{"compound": "an isolated pair of neutral Ga and Sr atoms", "system": "lowest electronic state found, relative to the separate atoms", "method": "scalar-relativistic CCSD(T)", "remark": "not checked against measurements", "E_int at R = 1.5 Å [eV]": 21.57, "E_int at R = 1.6 Å [eV]": 15.52, "E_int at R = 1.8 Å [eV]": 8.228, "E_int at R = 2 Å [eV]": 4.292, "E_int at R = 2.2 Å [eV]": 2.116, "E_int at R = 2.4 Å [eV]": 0.944}
{"compound": "decomposition of CH3CH2CH2* to CH3CH2CH* and H* on the Sc/Si-terminated (010) surface of ScSi indexed with c < a < b", "method": "optB88-vdW//rev-vdW-DF2", "remark": "not checked against measurements; the program warned about an electronic state", "energy change of the surface reaction, each species adsorbed on its own [eV]": 0.77}
{"compound": "the gas-phase reaction NbF4Br → NbF4 + Br", "method": "a collision-limit estimate on ωB97M-V//PBE0-D3(BJ)", "remark": "not checked against measurements", "upper limit of log10 k∞ (k∞ in s⁻¹) at 200 °C": -12.6, "upper limit of log10 k∞ (k∞ in s⁻¹) at 300 °C": -7.5, "upper limit of log10 k∞ (k∞ in s⁻¹) at 400 °C": -3.9}
{"compound": "Ir_6 cluster adsorbed on Ag(111)", "system": "unreacted on the surface", "method": "DFT (PBEsol)", "remark": "the same calculation in r2SCAN+rVV10 missed its lab check", "energy of the heaped or upright form less the flat-lying form [eV]": 0.54}